Calculated properties

Crystal  Space group  Case  Functional  Formation energy E_f [eV]
Zn4SSe3  I-42m  neutral Se-on-S antisite, 32-atom cell, from the pure elements  MACE-MPA-0 (machine-learned potential)  0.17